First-principles data

Re adatom on Ta(110)
functional: transition-state theory on r²SCAN+rVV10
remark: this method missed its lab check on barriers
hopping rate per path in the easiest direction at 25 °C: 0.0019 s⁻¹
hopping rate per path in the easiest direction at 100 °C: 2.0 s⁻¹
hopping rate per path in the easiest direction at 250 °C: 5400 s⁻¹
hopping rate per path in the easiest direction at 400 °C: 440000 s⁻¹

single Ta adatom on Cu(100) with both in-plane lattice constants reduced by 3%
functional: transition-state theory on PBEsol with r²SCAN+rVV10's prefactor
remark: not checked against measurements; functionals disagree on its spin
hopping rate per path in the easiest direction at 25 °C: 0.21 s⁻¹
hopping rate per path in the easiest direction at 100 °C: 91 s⁻¹
hopping rate per path in the easiest direction at 250 °C: 91000 s⁻¹
hopping rate per path in the easiest direction at 400 °C: 4.2e+06 s⁻¹

a single Mo adatom on monolayer h-BN under 1.5% of biaxial tension
functional: transition-state theory on rev-vdW-DF2
remark: the same calculation in r2SCAN+rVV10 missed its lab check on barriers; a barrier under about 0.01 eV isn't resolved; the prefactor is assumed, and may be tenfold off; only a scale, as the barrier is under 3 kT
hopping rate per path in the easiest direction at 25 °C: 5.5e+12 s⁻¹
hopping rate per path in the easiest direction at 100 °C: 7.1e+12 s⁻¹
hopping rate per path in the easiest direction at 250 °C: 1e+13 s⁻¹
hopping rate per path in the easiest direction at 400 °C: 1.3e+13 s⁻¹

Mg adatom on W(100)
functional: transition-state theory on PBEsol with r²SCAN+rVV10's prefactor
remark: the same calculation in r2SCAN+rVV10 missed its lab check on barriers
hopping rate per path in the easiest direction at 25 °C: 3500 s⁻¹
hopping rate per path in the easiest direction at 100 °C: 240000 s⁻¹
hopping rate per path in the easiest direction at 250 °C: 3e+07 s⁻¹
hopping rate per path in the easiest direction at 400 °C: 4.4e+08 s⁻¹